r2SCAN gives H on O's site in α-Ga2O3 (R-3c) (charge +1) a distance from H to Ga (the 2 nearest Ga) of 1.85 Å, a stretching force constant between H and Ga (the 2 nearest Ga) of 0.1 eV/Å², a distance from H to Ga (the 3rd to 4th nearest Ga) of 2.41 Å and a stretching force constant between H and Ga (the 3rd to 4th nearest Ga) of -0.9 eV/Å².

HSE06 gives H on Sb's site in zinc-blende GaSb (F-43m) (charge -2, H relaxed off the site, like an interstitial beside a vacancy) (remark: from a small supercell, whose images affect the defect strongly) a distance from H to Ga (the nearest Ga among the neighbors of H and of its starting site) of 1.69 Å, a distance from H to Ga (the 2nd nearest Ga among the neighbors of H and of its starting site) of 1.73 Å, a distance from H to Sb (the 2 nearest Sb among the neighbors of H and of its starting site) of 3.35 Å and a distance from H to Ga (the 3rd to 4th nearest Ga among the neighbors of H and of its starting site) of 3.45 Å.